{"formula": "CuCd₂GaS₄", "sg": "I4̄2m", "case": "Mg_{Cu}, sublattice concentration 1/5", "xc": "optB86b-vdW", "remark": "doubtful: it includes the strain energy of another functional's geometry", "ΔE_sub [eV]": -1.2}